First-principles data

* Mg<sub>3</sub>Al<sub>2</sub>S<sub>6</sub> (#146), on the lattice of Mg3Al2Se6: DFT (PBEsol) B<sub>0</sub> 26 GPa